Simulation summary

Task: estimate the PBEsol result for the (100) face of YbNi2Si2 [I4/mmm, no. 139] (film 7.8 angstroms in thickness).
Answer: vacuum work function 4.21 eV

Q: What does r2SCAN give for the (010) surface of Ag2Cu7Al3 [Imm2] (11.1 Å film)?
A: The vacuum work function is 4.50 eV.

Q: What does HSE06 give for the (11-20) face of V4ZnGeC2 [P-6m2, no. 187] (film 7.3 angstroms in thickness)?
A: The vacuum work function is 3.86 eV.

Q: What does HISS give for the (110) surface of La4SbSe2S [Imma] (9.1 Å film)?
A: The vacuum work function is 2.53 eV.

Task: estimate the r2SCAN result for the (11-20) face of GePbC [P-3m1, no. 164] (film 5.8 angstroms in thickness).
Answer: vacuum work function 4.68 eV

Q: What does LDA give for the (10-10) surface of Hf2VC3 [P-3m1] (10.9 Å film)?
A: The vacuum work function is 3.54 eV.

Q: What does r2SCAN give for the (100) surface of TaMo6 [I4/mmm] (7.9 Å film)?
A: The vacuum work function is 3.92 eV.

Task: estimate the PBEsol result for the (001) surface of Ra2AuO3 [Immm] (13.4 Å film).
Answer: vacuum work function 1.49 eV

Q: What does r2SCAN give for the (100) face of Ta3W2Mo3 [Immm, no. 71] (film 6.4 angstroms in thickness) (remark: doubtful: the cells may differ in a second way, such as a distortion that only some of them made, so their differences needn't come from the stated change)?
A: The vacuum work function is 3.96 eV.

Task: estimate the SOGGA result for a film with its surfaces parallel to the (010) planes of Au4CuGa (thickness ≈ 11 Å, indexed as {001} in the underlying tetragonal cell, Pt substituted for the outermost Au).
Answer: vacuum work function 5.54 eV

Task: estimate the HSE06 result for the (001) face of V4Al5 [I4/mmm, no. 139] (film 5.3 angstroms in thickness).
Answer: vacuum work function 4.31 eV

Task: estimate the r²SCAN+SOC result for the (10-10) face of YZrP2 [R-3m, no. 166] (film 11.0 angstroms in thickness).
Answer: vacuum work function 3.84 eV

Q: What does LDA give for the (001) face of ZrCo4Ge6 [I-42m, no. 121] (film 12.8 angstroms in thickness)?
A: The vacuum work function is 5.13 eV.

Task: estimate the HSE06 result for the (100) surface of SrAu2P [I-4m2] (4.3 Å film).
Answer: vacuum work function 3.40 eV

Q: What does HSE12 give for the (001) face of RhGa4 [P-42_1c, no. 114] (film 9.7 angstroms in thickness)?
A: The vacuum work function is 4.44 eV.

Q: What does HSE06 give for the (100) face of La2Rh2Pd [Immm, no. 71] (film 9.1 angstroms in thickness)?
A: The vacuum work function is 2.91 eV.

Q: What does r2SCAN give for the (111) face of Sc6Ga2N [Fm-3m, no. 225] (film 20.1 angstroms in thickness)?
A: The vacuum work function is 3.83 eV.

Q: What does PBEsol give for a film with its surfaces parallel to the (110) planes of MgNi2Ga (roughly 8 Å in thickness, outermost Ga sites occupied by Sn)?
A: The vacuum work function is 4.15 eV.

Task: estimate the WC result for the (11-20) surface of Sr2NiCu [R3m] (4.2 Å film).
Answer: vacuum work function 2.02 eV

Task: estimate the PBEsol result for the (010) face of Pd2Au3Sn2 [C2/m, no. 12] (film 8.7 angstroms in thickness).
Answer: vacuum work function 4.69 eV

Task: estimate the PBEsol result for the (001) face of Co4CuSe8 [F-43m, no. 216] (film 9.8 angstroms in thickness).
Answer: vacuum work function 5.23 eV

Task: estimate the r2SCAN result for a (101) film of Ta5Nb2 (about 10 Å thick ({710} on the underlying cubic axes), with W for the outermost Ta).
Answer: vacuum work function 3.78 eV

Task: estimate the r2SCAN result for the (11-20) surface of La2Sc3 [R-3m] (5.1 Å film).
Answer: vacuum work function 2.89 eV

Q: What does AM05 give for the (0001) surface of VPt3 [P63/mmc] (4.5 Å film)?
A: The vacuum work function is 5.47 eV.

Q: What does r2SCAN give for the (110) face of MgGa [Cmcm, no. 63] (film 11.0 angstroms in thickness)?
A: The vacuum work function is 3.44 eV.

Q: What does r2SCAN give for the (110) face of NbRhAl2 [P4/mmm, no. 123] (film 10.4 angstroms in thickness)?
A: The vacuum work function is 4.44 eV.

Q: What does r2SCAN give for the (001) surface of TaRh [Pmma] (9.6 Å film)?
A: The vacuum work function is 4.57 eV.

Task: estimate the HSE06 result for the (11-20) face of Ta2WN3 [P-6m2, no. 187] (film 7.3 angstroms in thickness).
Answer: vacuum work function 4.80 eV

Q: What does HSE06 give for a (110) film of ZrTiCu (about 9 Å thick, with Li for the outermost Cu) (remark: doubtful)?
A: The vacuum work function is 3.16 eV.

Task: estimate the LDA result for the (100) face of Pt3Pd7 [C2/m, no. 12] (film 6.9 angstroms in thickness).
Answer: vacuum work function 5.09 eV

Q: What does HSE06 give for the (100) face of SrCu2Si2 [I4/mmm, no. 139] (film 8.3 angstroms in thickness)?
A: The vacuum work function is 3.87 eV.

Task: estimate the N12 result for the (001) surface of La3Ni2Si3 [Cmcm] (7.6 Å film).
Answer: vacuum work function 3.40 eV